Computed values

According to r2SCAN+rVV10, corderoite (Cl2Hg3S2) has a formation energy from the elements of -0.56 eV per atom. At the r2SCAN meta-GGA level, C15Sc6Ti10 (Im-3m, No. 229) shows a modulus of elasticity in shear of 141 GPa and a Young modulus of 343 GPa. At the r2SCAN+rVV10 level, SSeSn2 (R3m, No. 160) shows a B_0 of 38 GPa. According to RPA on RPBE's orbitals, for r2SCAN's lowest face, Al2LiNi (P4/mmm, No. 123) has a surface energy in the random phase approximation of 1.15 J m⁻². At the r2SCAN meta-GGA level, Ca2CoSi (P4/nmm, No. 129) shows a Wulff-shape surface energy Σγ_hkl A_hkl/ΣA_hkl of 0.72 J m⁻², a largest {hkl} Wulff area fraction of 46 %, a Wulff shape flatness of 1.87, a Wulff shape elongation of 1, an equilibrium crystal shape (ECS) sphericity Ψ of 0.85 and a formation energy at a particle size of 5 nm of -0.194 eV per atom. At the r2SCAN meta-GGA level, Sc3SiB4 (P-6m2) shows a volume of 12.2 Å^3/atom. According to r2SCAN meta-GGA, AlNdO3 perovskite (R-3c, No. 167) has a B_0 of 207 GPa. At the a fit to the RPA's screening (on r2SCAN's bands) level, elpasolite BiCl6Cs2Na shows an inverse screening radius of 1.22 Å⁻¹.